Calculated properties

r²SCAN+rVV10//rev-vdW-DF2 gives Mo–CH2CHCH bond cleavage in adsorbed Mo(CH2CHCH), giving Mo* + CH2CHCH*, on Mo(110) (remark: the same calculation in rev-vdW-DF2 missed its lab check) an activation energy from the adsorbed reactant of 0.38 eV.
RPBE//rev-vdW-DF2 predicts that SiOC(CH3)(CHC(CH3)(O))* → acac* + Si* on the Rh(111) surface (acac: acetylacetonate) has an activation energy from the adsorbed reactant of 0.80 eV.
rev-vdW-DF2 gives the reaction cyclo[C(C(CH2)(CH3))CHCHC(CH2)CHCH]* → cyclo[C(C(CH)(CH3))CHCHC(CH2)CHCH]* + H* on Ru(0001) (remark: this method missed its lab check) an activation energy from the adsorbed reactant of 0.50 eV.
optB88-vdW//rev-vdW-DF2 gives the reaction SiCl3N(CH3)2* → N(CH3)2* + SiCl3* on Si-terminated hexagonal MoSi2(10-11) (remark: the same calculation in rev-vdW-DF2 missed its lab check) an activation energy from the adsorbed reactant of 1.14 eV and an apparent activation barrier, referenced to the gas-phase reactant of 0.34 eV.
rev-vdW-DF2 predicts that the surface reaction SiH2Cl_ads → SiHCl_ads + H_ads on single-crystal Ni(111) (remark: this method missed its lab check) has an activation energy from the adsorbed reactant of 0.16 eV.
r²SCAN+rVV10//rev-vdW-DF2 predicts that CH3I(ads) → CH3(ads) + I(ads) on TiSi(210) (Si termination, b < c < a setting) (remark: the same calculation in rev-vdW-DF2 missed its lab check) has an activation energy from the adsorbed reactant of 0.83 eV and an apparent activation barrier, referenced to the gas-phase reactant of -0.13 eV.
r²SCAN+rVV10//rev-vdW-DF2 predicts that the reaction IrF* → Ir* + F* on Ir(211) precovered with 5.5 F per nm² (1.09 nm² surface supercell) (remark: the same calculation in rev-vdW-DF2 missed its lab check on clean surfaces' barriers; the barrier may be too high, as the path starts above the reactants' lowest state) has an activation energy from the adsorbed reactant of 1.20 eV and a TS energy shift, covered minus clean surface, gas-referenced of 1.20 eV.
r²SCAN+rVV10//rev-vdW-DF2 predicts that the reaction Cu(CH3C(O)CHC(CH2)O)(acac)* → Cu(acac)* + CH3C(O)CHC(CH2)O* on Al-terminated θ-CuAl2(001) (acac: acetylacetonate) (remark: the same calculation in rev-vdW-DF2 missed its lab check; the surface itself rearranges; a bond is so stretched that an adsorbate may be little more than its pieces) has an activation energy from the adsorbed reactant of 0.52 eV.